{"formula": "ordered inverse spinel Zn2SnO4", "sg": "P4122", "case": "Pt_Sn", "xc": "DFT-HSE06", "d_NN(Pt–O) at q = +1 [Å]": 1.94, "displacement of Pt from the lattice site in charge state +1 [Å]": 0.05, "d_NN(Pt–O) at q = 0 [Å]": 2.00, "displacement of Pt from the lattice site in charge state 0 [Å]": 0.07}
{"formula": "ordered Hf0.5Zr0.5O2", "sg": "P-1", "case": "Pt_i, atomically ordered alloy", "xc": "DFT-r2SCAN", "d_NN(Pt–O) at q = +4 [Å]": 2.00, "d_NN(Pt–O) at q = +2 [Å]": 2.01, "d_NN(Pt–O) at q = 0 [Å]": 1.99, "d_NN(Pt–O) at q = -2 [Å]": 2.20}